With r2SCAN+U, we obtain for KNiInF6 (P-31c) a nearest neighbours (Ni–F) of 2.02 Å, a nearest neighbours (In–F) of 2.09 Å and a nearest neighbours (K–F) of 2.66 Å.